Calculated properties

compound	symmetry	case	theory	remark	result
the gas-phase protolysis SiBr4 + HI → SiBr3I + HBr	-	-	transition-state theory with Eckart tunneling on r2SCAN-D4//ωB97X-D3(BJ)	the same calculation in ωB97M-V missed its lab check on rates	log10 of the bimolecular rate constant in cm³/(molecule·s) at 100 °C (high-pressure limit) -35.2; log10 of the bimolecular rate constant in cm³/(molecule·s) at 200 °C (high-pressure limit) -30.4; log10 of the bimolecular rate constant in cm³/(molecule·s) at 300 °C (high-pressure limit) -27.3; log10 of the bimolecular rate constant in cm³/(molecule·s) at 400 °C (high-pressure limit) -25.0
gas-phase dissociative ionization e⁻ + SnMe3(OCH2CF3) → SnMe3 + OCH2CF3⁺ (rearranged) + 2 e⁻	-	-	B2GP-PLYP-D3(BJ)//ωB97X-D3(BJ)	not checked against measurements	thermodynamic threshold energy at 0 K 11.60 eV
Si(100)-(2×1), with one OH and one H on each dimer, and every OH on the same side of the row, after replacing 0.8 OH per nm² by Cl	-	1.18 nm² cell	r2SCAN+rVV10	-	pre-modification mean Bader charge of surface Si that becomes bonded to 1 added Cl 0.89 e; mean QTAIM (Bader) atomic charge of surface Si in the modified surface, 1 added Cl attached 0.58 e; avg. Si-Si back bond length, surface before modification, intact bonds, surface Si with 1 added Cl 2.380 Å; average backbond length to Si after the modification for surface Si bound to 1 of the added Cl (intact backbonds only) 2.377 Å
amorphous In2O3 (a-In2O3)	-	In atom (neighbours O at 2.13, 2.13, 2.13, 2.15 and 2.21 Å; nearest metal In at 3.16 Å; 2.47 Å from the defect) at an O vacancy (charge +2; the missing O was bonded to 3 In; nearest metals In at 2.5 Å, In at 2.9 Å, In at 3.2 Å, In at 3.6 Å and In at 3.8 Å)	r2SCAN ΔSCF	not checked against measurements; a learned potential made the glass; includes a lasting rearrangement of the glass; without the cell's charged background, about 0.2 eV higher per unit of positive charge	core-electron binding energy shift ΔCEBE of In 3d from the In mean in the defect-free film 0.42 eV
gaseous SbHF2⁺	-	doublet, rearranged, cation of: difluorohydridoantimony	ωB97X-D3(BJ)	-	Hirshfeld charge on Sb 0.91 e; Hirshfeld charge on H 0.31 e; algebraically smallest Hirshfeld charge of an individual fluorine atom -0.18 e; highest q_Hirshfeld among the F atoms -0.04 e; unpaired spin population on antimony from Hirshfeld analysis 0.92; unpaired spin population on hydrogen from Hirshfeld analysis 0.00
the gas-phase oxidative addition Ir(CH2CHCH2)(CO)2 + SiH2Cl2 → IrH(CH2CHCH2)(SiHCl2)(CO)2	-	-	ωB97M-V//ωB97X-D3(BJ)	this method missed its lab check on activation energies	enthalpy of the singlet transition state relative to the separated reactants at 298 K -4.3 kJ mol⁻¹
gaseous CF3OCH3	-	name: methyl trifluoromethyl ether	binary-encounter-Bethe (BEB) theory on Hartree-Fock orbitals with an ωB97M-V threshold	-	peak electron-impact total ionization cross section (TICS) 7.94 Å²
YCu2Ge2 (yttrium copper germanide)	I4/mmm, tetragonal	r²SCAN geometry	LAK	-	(ρ₀λ)_a, constant mean free path 18.7 ×10⁻¹⁶ Ω m²; c-axis ρ₀λ figure of merit in the constant-mean-free-path approximation 17.9 ×10⁻¹⁶ Ω m²; resistivity times electron mean free path (same λ for all states, from the directional mean of the conductivity) 18.4 ×10⁻¹⁶ Ω m²